SCAN+rVV10 predicts that ScZrBi (P4/nmm) (remark: doubtful: it includes the strain energy of another functional's geometry) has a formation energy of -0.64 eV/atom.
DFT-LDA predicts that MgZn2NiO4 (Cmmm) (remark: doubtful: it includes the strain energy of another functional's geometry) has a formation energy of -1.64 eV/atom.
PBEsol+D3(BJ) gives In3BNP3 (Cm) (remark: doubtful: it includes the strain energy of another functional's geometry) a formation energy of -0.08 eV/atom.
DFT (r2SCAN) predicts that Pt4NiAu (P4/mmm) has a formation energy of -0.04 eV/atom.
DFT (PBEsol) gives LaTeO (Cmce) a formation energy of -2.44 eV/atom.
r2SCAN+SOC predicts that PdGa3Sn (P2_1/m) (remark: doubtful: it includes the strain energy of another functional's geometry) has a formation energy of -0.18 eV/atom.
DFT (r2SCAN) gives VIr3 (P6_3/mmc) a formation energy of -0.55 eV/atom.
MACE-MPA-0 (machine-learned potential) predicts that Hf4ZrCu (P4/mmm) has a formation energy of -0.05 eV/atom.
AM05 predicts that Pd2Ge2SeS (P2_1) (remark: doubtful: it includes the strain energy of another functional's geometry) has a formation energy of -0.44 eV/atom.
MACE-MPA-0 (machine-learned potential) gives Pd6Ga6AlCd2 (R-3) a formation energy of -0.50 eV/atom.
OFR2 gives Hf5In2 (C2/m) (remark: doubtful: it includes the strain energy of another functional's geometry) a formation energy of -0.14 eV/atom.
DFT (r2SCAN) predicts that Ba4Mg4AlGa3 (I4mm) has a formation energy of -0.33 eV/atom.
DFT (r2SCAN) predicts that ScCu2Al3 (P6/mmm) has a formation energy of -0.39 eV/atom.
r2SCAN+rVV10 gives Co6Al7Ga (Pm) (remark: doubtful: it includes the strain energy of another functional's geometry) a formation energy of -0.38 eV/atom.
hybrid DFT (HSE06) gives A15 V3Pd (Pm-3n) a formation energy of -0.17 eV/atom.
DFT-LDA predicts that MgIn2Po4 (I-42m) (remark: doubtful: it includes the strain energy of another functional's geometry) has a formation energy of -0.28 eV/atom.
DFT (r2SCAN) gives TiTaW2 (Imm2) a formation energy of -0.06 eV/atom.
MACE-MPA-0 (machine-learned potential) gives LaBiIn2O6 (Pmn2_1) a formation energy of -2.11 eV/atom.
hybrid DFT (HSE06) predicts that MoIr (P4/mmm) (remark: doubtful: it includes the strain energy of another functional's geometry) has a formation energy of -0.33 eV/atom.
DFT (r2SCAN) gives PdNi3 (R-3m) a formation energy of 0.07 eV/atom.
TM predicts that NbMoWSe6 (Cm) (remark: doubtful: it includes the strain energy of another functional's geometry) has a formation energy of -0.75 eV/atom.
DFT (PBEsol) predicts that Ti4AlC2S (P-6m2) has a formation energy of -1.08 eV/atom.
DFT (PBEsol) gives La3YBi3Sb (Amm2) a formation energy of -1.08 eV/atom.
PET-OMat-S (machine-learned potential) gives Cd2Zn4S2Te3Se (C2) a formation energy of -0.41 eV/atom.
optPBE-vdW predicts that TiTa2Te4 (C2/m) (remark: doubtful: it includes the strain energy of another functional's geometry) has a formation energy of -0.36 eV/atom.
DFT (r2SCAN) gives Mg3SiGe (Pmc2_1) a formation energy of -0.10 eV/atom.
hybrid DFT (HSE06) gives BaMg3Ga2 (C2/m) (remark: doubtful: it includes the strain energy of another functional's geometry) a formation energy of -0.30 eV/atom.
DFT (PBEsol) gives Cu2ZnGeTeSe3 (Cm) a formation energy of -0.28 eV/atom.
SCAN predicts that an atomically thin sheet of HfSe2 (R-3m) (1-layer slab) (remark: doubtful: it includes the strain energy of another functional's geometry) has a formation energy of -1.46 eV/atom.
DFT (r2SCAN) predicts that Cu2In3Ga3P4S4 (I222) has a formation energy of -0.54 eV/atom.
DFT (PBEsol) predicts that SrPb4S5 (Immm) has a formation energy of -0.88 eV/atom.
DFT (r2SCAN) gives Ba2NiPtGe6 (Amm2) a formation energy of -0.57 eV/atom.